compound; space group; system; method; remark; result
tetragonal Ta3TiC4; #123; neutral Ta monovacancy (site 2 of 2), periodic cell with 32 atoms; DFT-PBEsol; -; density of states N(E) averaged over approximately EF ± 0.4 eV 0.283 states/eV per atom
monoclinic Ti2Sn2S7Se; #8; 2D sheet, 1-layer-thick film; PBE+D3(BJ); -; cleavage energy 0.40 J/m^2
skutterudite CeOs4P12; -; Si atom occupying a P lattice site, substituted fraction x = 1/24; MACE-MPA-0 (machine-learned potential); -; substitution energy 0.64 eV
tetragonal LaCu2Ge2; #139; (100) facet, 6.3 Å slab; DFT-PBEsol; -; density of states N(E) averaged over approximately EF ± 0.2 eV 0.556 states/eV per atom
rhombohedral CuInSSe; #160; (11-20) facet, 4.0 Å slab; PET-OMAD-S (machine-learned potential); -; surface energy σ 0.29 J/m^2
hexagonal Ni3InBi; #187; neutral Ni antisite on the In site, periodic cell with 30 atoms; DFT (LDA); -; "density of states N(E) averaged over approximately EF ± 0.4 eV 0.890 states/eV per atom; net spin magnetization integrated over the cell 0.000 μB; max. atomic spin moment ms 0.000 μB"
monoclinic Ga2Al2NAs2P; #6; -; DFT-PBE; -; "volumetric mass density 4.112 g/cc; mean nearest-neighbour (NN) spacing 2.201 Å; cell parameter a 6.575 Å; b lattice parameter 3.831 Å; lattice parameter c 6.599 Å; β (conventional cell) 109.4 °"
HfGeTe4; Cmc21; neutral Ge interstitial, 36-atom cell; r2SCAN+rVV10; doubtful: the moment doesn't fit the electron count, so bands are partly filled on this k-mesh; "net spin magnetization integrated over the cell 0.701 μB; max. atomic spin moment ms 0.074 μB"